First-principles data

Ru2Mo3V4 (space group #164) (at p = 2 GPa) was studied in HSE, where its density of states N(E) averaged over approximately E_F ± 0.2 eV equals 0.433 states/eV per atom. Cu2RhTi (space group #139) (uniaxial strain ε = +3% along [100]) was studied in HSE, where its density of states N(E) averaged over approximately E_F ± 0.2 eV equals 0.299 states/eV per atom and its mean Fermi velocity ⟨v_F⟩ equals 5.623 10⁵ m/s. Zn3Cu2Ir3 (space group #71) (keeping the Ni3Cu2Zn3 lattice) was studied in r²SCAN, where its density of states N(E) averaged over approximately E_F ± 0.2 eV equals 0.627 states/eV per atom. In3Co4Mn (space group #166) (ε_biax = +1% in the (0001) plane) was studied in HSE, where its density of states N(E) averaged over approximately E_F ± 0.2 eV equals 0.522 states/eV per atom, its spin polarisation in the vicinity of the Fermi level equals -55.19 % and its max. atomic spin moment m_s equals 3.903 μB.